Calculated properties

Task: estimate the DFT-PBEsol result for the (001) surface plane of bcc iron (4.3 Å film).
Answer: net moment 2.83 μB per atom

Q: What does DFT-r2SCAN give for ZrVSe4 (Pc)?
A: The net moment is 0.17 μB per atom.

Task: estimate the DFT-PBE result for the (111) surface plane of L12 PtFe3 (Pm-3m) (8.6 Å film).
Answer: net moment 2.20 μB per atom

Q: What does WC give for L12 PrPt3 (Pm-3m)?
A: The net moment is 0.37 μB per atom.

Task: estimate the DFT-PBE result for the (10-11) surface of Fe2Ni (P-3m1) (7.9 Å film).
Answer: net moment 2.03 μB per atom

Q: What does DFT-PBE give for the (100) surface plane of CoCu (C2/m) (16.5 Å film)?
A: The net moment is 0.81 μB per atom.

Task: estimate the DFT-PBE result for PrSbTe (P4/nmm).
Answer: net moment 0.65 μB per atom

Task: estimate the DFT-PBE result for a (111)-cut slab of PtNi3 (about 8 Å thick).
Answer: net moment 0.64 μB per atom